When PtNi2 [P-3m1] (-3% in-plane biaxial strain, (0001)-oriented (pseudocubic {111})) is calculated with DFT-PBEsol, the density of states within about 0.4 eV of the Fermi level is 1.407 states/eV per atom, the spin polarisation near the Fermi level is -59.41 % and the largest spin moment on one atom is 0.705 μB.

When C15 HfFe2 [Fd-3m] is calculated with DFT-r2SCAN, the density of states within about 0.4 eV of the Fermi level is 0.466 states/eV per atom, the spin polarisation near the Fermi level is -0.98 % and the largest spin moment on one atom is 2.423 μB.